First-principles data

Q: What does r2SCAN+U give for Ca4MnO5 (I4/m)?
A: The manganese 3d occupation number per atom is 5.2, the DOS-weighted average of E − E_VBM over occupied Mn 3d states is -2.58 eV, the oxygen 2p occupation number per atom is 5.4 and the DOS-weighted average of E − E_VBM over occupied O 2p states is -2.24 eV.